{"formula": "TiRuRhAl", "sg": "F-43m", "case": "(110) surface, 4.3 Å film", "xc": "r2SCAN meta-GGA", "density of states within about 0.2 eV of the Fermi energy [states/eV per atom]": 0.640}
{"formula": "Ca3Ga2Ge2", "sg": "Immm", "case": "(100) surface, thickness t = 10.1 Å", "xc": "r2SCAN meta-GGA", "WF [eV]": 3.8}
{"formula": "InGa2AlN2P2", "sg": "Pm", "xc": "GGA-PBEsol", "formation energy referenced to the R3m phases of Ga3AlN2P2 and In3AlN2P2 [meV per atom]": -34.71}
{"formula": "K2W2O7", "sg": "P21/c", "case": "(010) surface, 6.9 Å film", "xc": "GGA-PBEsol", "conduction band minimum below the vacuum level [eV]": 3.4}